With rev-vdW-DF2, we obtain for adsorbed SiBrCl3 on Si-terminated Mo5Si3(110) (remark: this method missed its lab check) an adsorption energy (negative if bound) of -0.44 eV and a formation energy (against HCl(g), SiH4(g), HBr(g) and H2(g)) of -3.54 eV.
With ωB97M-V/SMD//B3LYP-D4 with no outer waters, we obtain for [Si(H3SiO4)(OH)3] in aqueous solution (tetrahedral, singlet, ligand bound by 1 O, protonated at O ×3; ligand, in any protonation state: silicate) a Wiberg bond order from Si to the ligand's O of 0.71, a lowest Wiberg bond order from Si to hydroxide of 0.75 and a highest Wiberg bond order from Si to hydroxide of 0.76.
Calculations on Pca2₁ ZrO2 with 6.25% Gd on cation sites, compensated by vacancies on 1.56% of O sites ((001) layer biaxially strained by -1%, one Zr30Gd2O63 quasirandom cell, no configurational averaging) with r²SCAN+rVV10 (remark: not checked against measurements) yield a lattice constant a of 5.224 Å, a lattice constant b of 5.037 Å and a lattice constant c of 5.160 Å.
Calculations on gaseous Co(EtCp)2 (name: bis(ethylcyclopentadienyl)cobalt) with r²SCAN-D4//ωB97X-D3(BJ) yield an electronic energy of the quartet relative to the doublet of 0.66 eV.
With DFT (r2SCAN), we obtain for Co on B's site in TaB2 (P6/mmm) a Bader charge of Co of -0.93 e, a magnetic moment of Co of 0.0 μB, a relaxation volume of 6.8 Å³ and a shortest Co-B distance of 1.88 Å.
With ωB97X-D3(BJ), we obtain for gaseous Si(NSi2H6) (name: (disilylamido)silicon) a Si-N distance (center to ligand) of 1.722 Å.
Calculations on the ligand transfer F* + Hacac → acac* + HF, which hands acac to a top Mg atom (originally bonded to 5 F) on MgF2(110) slab (1.58 nm² supercell) with r²SCAN+rVV10 yield a zero-point correction to the adsorption energy before reaction of 0 eV.
With ωB97X-D3(BJ), we obtain for gaseous AsF2 (name: arsenic difluoride) a harmonic wavenumber (mode 1 of 3 in ascending order) of 271 cm-1, a harmonic wavenumber (mode 2 of 3 in ascending order) of 693 cm-1 and a harmonic wavenumber (mode 3 of 3 in ascending order) of 726 cm-1.